Simulation summary

r²SCAN+rVV10 predicts that Er5Sb3 (P63/mcm) has an average on-site IFC (Er) of 104 N/m and an average on-site IFC (Sb) of 120 N/m.
r²SCAN+SOC gives P₂Se₆Zr (R3) a Seebeck coefficient along a at zero doping and T = 900 K of 86 μV K⁻¹ and a Sc (undoped, 900 K) of -193 μV K⁻¹.
r2SCAN meta-GGA predicts that phenakite-type lithium selenate (at a temperature of 300 K) has a cubic anharmonic force as a percentage of the harmonic force at classical thermal displacements of 17, a four-phonon percentage of the total scattering rate of heat-carrying phonons of 17 and a tunnelling contribution as a percentage of thermal conductivity of 13.
HSE06+SOC gives conduction electrons in Ag₂SiTe₃ (Cc) a peak thermoelectric power factor per relaxation time at 300 K for a thermopower magnitude of 100 μV/K or more of 1.4 ×10¹⁰ W/(m K² s).
r2SCAN meta-GGA gives AlC₄Ti₈ (I4/m) a phonon energy ħω below which 50% of the resistivity ρ(77 K) arises of 24 meV.
r2SCAN meta-GGA gives Bi₂Ca₂O₇ (Imma) a distance between the nearest bismuth and oxygen atoms of 2.07 Å and a distance between the nearest calcium and oxygen atoms of 2.27 Å.
r2SCAN meta-GGA predicts that wurtzite MgSe (P63mc) has a fixed-lattice el-ph contribution to dE_g/dT at 300 K of -0.87 meV/K, a constant-volume zero-point band-gap renormalisation of -157 meV and a phonon-induced band gap shift at 300 K (fixed lattice, including zero-point motion) of -346 meV.
HSE06+SOC predicts that CdSSeZn (R3m) has a number density of carriers of each sign without doping at 900 K of 2.1e+15 per cm³.
r2SCAN meta-GGA gives Mg₂NbO₆Sc (R3) an average on-site IFC (Mg) of 165 N/m, an average on-site IFC (Sc) of 266 N/m, an average on-site IFC (Nb) of 498 N/m and an average on-site IFC (O) of 209 N/m.
r2SCAN meta-GGA gives RbNaTiO3 (C2/c) (at 300 K) a phononic part of the thermal conductivity for heat flow along the crystallographic a axis of 3.3 W/mK, a lattice thermal conductivity along the b axis of 2.9 W/mK and a lattice part of the thermal conductivity along c of 7.1 W/mK.
r2SCAN meta-GGA predicts that YAG (yttrium aluminum garnet) has a phonon cut-off frequency ν_max of 868 cm^-1, a ⟨ωph⟩ of 434 cm^-1, a Debye temperature from the mean phonon frequency of 833 K, a width of the largest phonon bandgap of 40 cm^-1, a zero-point energy correction of 80.8 meV atom⁻¹ and a specific heat cv at 298 K of 0.584 J/g·K. When Y3Al5O12 (Ia-3d) is measured, the Debye temperature is 741 K (garnet, single crystal, from elastic constants, from measured elastic constants, Brillouin scattering).
r²SCAN+U gives manganese(II) hydrogen sulfate (Mn(HSO₄)₂) (P2₁/c) a phonon cut-off frequency ν_max of 3361 cm^-1, a highest Γ-point LO phonon wavenumber of 3361 cm^-1, a ⟨ωph⟩ of 680 cm^-1, a Debye temperature from the mean phonon frequency of 1305 K, a width of the largest phonon bandgap of 1904 cm^-1 and a zero-point energy correction of 126.5 meV atom⁻¹.
r²SCAN+U gives LaNiO₃ (R-3c) a thermal pressure slope ∂Pth/∂T along a at 300 K of 4.3 MPa/K, a ∂Pb/∂T at constant strain at 300 K of 4.3 MPa/K and a temperature derivative of thermal pressure in the c direction at 300 K of 7.2 MPa/K.
r2SCAN meta-GGA predicts that AlTa3(PO4)6 (R3) has a valence-band Fröhlich constant of 7.93 and an average energy of the polar longitudinal-optic modes of 86 meV.
r²SCAN and r²SCAN+rVV10 predicts that FRhSe (P3m1) (remark: signs depend on the cell's orientation) has an ionic contribution to the electro-optic coefficient r51 of -1.32 pm/V, an ionic contribution to the electro-optic coefficient r22 of -1.79 pm/V, an ionic contribution to the electro-optic coefficient r13 of -1.28 pm/V and an ionic contribution to the electro-optic coefficient r33 of -3.63 pm/V.
r2SCAN meta-GGA predicts that the Si 2p XPS peak of hexagonal tungsten disilicide (P6₂22) (reference: silicon, in space group 227) has a BE relative to the VBM of 100.33 eV, a BE shift of 1.54 eV, an initial-state CLS of 1.67 eV and a BE shift due to core-hole screening of -0.13 eV.